Computed values

rVV10 gives Sr2SnI6 (C2/m) a formation energy from the elements of -1.67 eV per atom. DFT (PBEsol) gives AsCu₃Te₄ (Pmn2₁, orthorhombic) a formation energy from the elements of 0.02 eV per atom. N12 gives CaMg₂S₃ (P3̄m1, trigonal) a formation energy from the elements of -1.49 eV per atom. PET-OMat-S (machine-learned potential) predicts that FeSi₂Zr₂ (P4/mbm, tetragonal) has a formation energy from the elements of -0.74 eV per atom. HSE06 hybrid DFT gives Ca₄PoTe₃ (Pm3̄m, cubic) a formation energy from the elements of -1.77 eV per atom. MACE-MPA-0 (machine-learned potential) gives Au₅Co₂Fe₂Ni₃ (Cm, monoclinic) a formation energy from the elements of 0.14 eV per atom. PET-OMAD-S (machine-learned potential) predicts that Ag8Sn (I4/mmm) has a formation energy from the elements of -0.01 eV per atom. DFT-LDA gives As₂BeCs₄ (R3̄m, rhombohedral) a formation energy from the elements of -0.45 eV per atom.